Calculated properties

CrF6LiRb2 (#225) | r2SCAN+U | mass per unit volume: 4.20 g/cm^3 | decomposition energy ΔE_d (compound minus competing phases): 7 meV/atom
AuLaSn (#186), nonmagnetic calculation | r2SCAN meta-GGA | volume: 26 Å3/atom